| Formula | Functional | Remark | ΔE_diss(0 K) [eV] |
|---|---|---|---|
| gas-phase dissociation SiH3(NHMe) → SiH2(NHMe) + H | CCSD(T)//ωB97X-D3(BJ) | not checked against measurements | 3.83 |